## MnFeCoAl in F-43m, #216
RPBE results
remark: doubtful: it includes the strain energy of another functional's geometry
ΔEf: -0.19 eV per atom

## K2ZnZrO4 in F-43m
PBEsol results
remark: doubtful: it includes the strain energy of another functional's geometry
ΔEf: -1.99 eV per atom

## Ga4TeSeS2 in P3m1, #156
r²SCAN+rVV10 results
remark: doubtful: it includes the strain energy of another functional's geometry
ΔEf: -0.62 eV per atom

## InGaAsSb in Pmm2, #25
rev-vdW-DF2 results
ΔEf: -0.14 eV per atom

## HfZrSnS6 in P3m1
PBEsol results
remark: doubtful: it includes the strain energy of another functional's geometry
ΔEf: -0.94 eV per atom

## Hg5S4Se in R3m
LDA results
remark: doubtful: it includes the strain energy of another functional's geometry
ΔEf: -0.33 eV per atom

## zirconium(IV) nitride (Zr3N4) in I-43d, #220
LDA results
ΔEf: -1.66 eV per atom

## Zr2MoSnTe8 in P2/m
PBE results
ΔEf: -0.44 eV per atom

## MgV7O12 in P1, #1
PBE+U results
ΔEf: -2.45 eV per atom

## boron nitride (BN) in P6_3/mmc, #194
PBE results
remark: doubtful: it includes the strain energy of another functional's geometry
ΔEf: -1.27 eV per atom
measured: formation enthalpy -254 kJ/mol (hexagonal (graphite-like))

## NbBGe2 in R3m, #160
PBEsol results
ΔEf: 0.11 eV per atom

## Sn7Si9 in R3m, #160
LDA results
ΔEf: 0.15 eV per atom